Computed values

Crystal  Symmetry  Functional  Remark  Result
K3ErSi3O8(OH)2  Pnma  r2SCAN  4f levels left out  calculated direct band gap 5.49 eV
CaLaCu10  Pmmm  r2SCAN  -  bandwidth of hyperbolic dispersion 0.00 eV; mean ε2 over 800–2500 nm (interband only, no Drude term) 42
Ca2Pd2Zn  C2/c  r2SCAN  -  ε″ (interband, 3 eV) 7.4; ε″ (interband, 5 eV) 4.1
Ta13Sn3  Amm2  r2SCAN  -  number of electrons in occupied 5d states per Ta atom 4.0; mean energy of the filled tantalum 5d states measured from the Fermi level -1.95 eV; number of electrons in occupied 5s states per Sn atom 1.3; mean energy of the filled tin 5s states measured from the Fermi level -8.48 eV; number of electrons in occupied 5p states per Sn atom 2.9; mean energy of the filled tin 5p states measured from the Fermi level -3.69 eV
La2MnRh3Sb4  P-4m2  r2SCAN  -  ρλ figure of merit along the worst transport axis 63.6 ×10⁻¹⁶ Ω m²; spin polarisation of the current 20 %
TaAu5  P-62m  r2SCAN  -  ΔE_f -0.03 eV per atom
CrGeNbO6  P42nm  r²SCAN+U  -  E_above_hull 22 meV/atom; density 5.58 g/cc
Y3Pt9GaB2  P-3m1  r2SCAN  -  ε″ (interband, 0.5 eV) 16; ε″ (interband, 0.75 eV) 35; ε″ (interband, 1 eV) 48; ε″ (interband, 1.25 eV) 38; ε″ (interband, 1.5 eV) 29; ε″ (interband, 2 eV) 27